{"formula": "gas-phase reaction Ta(CH3)3Cl2 + HI → Ta(CH3)2Cl2I + CH4", "xc": "CCSD(T)//ωB97X-D3(BJ)", "remark": "the same calculation in ωB97M-V missed its lab check on transition metals' reaction enthalpies", "ΔH of reaction at 298 K [kJ mol⁻¹]": -144.1}
{"formula": "gas-phase ligand exchange Al(CH3)2Cl + Al(N(CH3)2)3 → Al(N(CH3)2)(CH3)2 + Al(N(CH3)2)2Cl", "xc": "r2SCAN-D4//ωB97X-D3(BJ)", "remark": "not checked against measurements", "ΔH of reaction at 298 K [kJ mol⁻¹]": -7.8}
{"formula": "gas-phase reaction Ta(CH3O)2(OH)3 + H2O → Ta(CH3O)(OH)4 + CH3OH", "xc": "CCSD(T)//ωB97X-D3(BJ)", "remark": "the same calculation in ωB97M-V missed its lab check on transition metals' reaction enthalpies", "ΔH of reaction at 298 K [kJ mol⁻¹]": 17.7}
{"formula": "the gas-phase protolysis CrO2Cl2 + H2O2 → CrO2(OOH)Cl + HCl", "xc": "ωB97M-V//ωB97X-D3(BJ)", "remark": "this method missed its lab check on transition metals' reaction enthalpies", "ΔH of reaction at 298 K [kJ mol⁻¹]": 5.2, "reaction Gibbs energy Δ_rG at 100 °C and 1 bar [kJ mol⁻¹]": 9.4, "reaction Gibbs energy Δ_rG at 200 °C and 1 bar [kJ mol⁻¹]": 10.5, "reaction Gibbs energy Δ_rG at 300 °C and 1 bar [kJ mol⁻¹]": 11.5, "reaction Gibbs energy Δ_rG at 400 °C and 1 bar [kJ mol⁻¹]": 12.3}
{"formula": "bimolecular gas-phase exchange WHCl5 + SiH4 → WH2Cl4 + SiH3Cl", "xc": "PW6B95-D3(BJ)//ωB97X-D3(BJ)", "remark": "not checked against measurements", "ΔH of reaction at 298 K [kJ mol⁻¹]": -48.0}
{"formula": "gas-phase ligand exchange MoHCp(CO)3 + SiH2Cl2 → MoCpCl(CO)3 + SiH3Cl", "xc": "PW6B95-D3(BJ)//ωB97X-D3(BJ)", "remark": "not checked against measurements", "ΔH of reaction at 298 K [kJ mol⁻¹]": 54.0}
{"formula": "gas-phase reaction NiBr2 + SiH4 → NiHBr + SiH3Br", "xc": "CCSD(T)//PBE0-D3(BJ)", "remark": "not checked against measurements; the program warned about an electronic state", "enthalpy change of the reaction at 298 K [kJ mol⁻¹]": 80.8}
{"formula": "bimolecular gas-phase exchange SnH2Cl2 + AlH3 → SnH3Cl + AlH2Cl", "xc": "CCSD(T)//ωB97X-D3(BJ)", "remark": "not checked against measurements", "ΔH of reaction at 298 K [kJ mol⁻¹]": -79.3}